First-principles data

At the r2SCAN level, C replacing S (CS) in 2H-tungsten disulfide (2H structure, cell fixed at measured values, net charge 0, local symmetry C_3v) shows an interatomic distance d_C–W from the defect C, averaged over 3 adjacent W atoms of 2.019 angstrom and a net spin magnetic moment of 0 μ_B.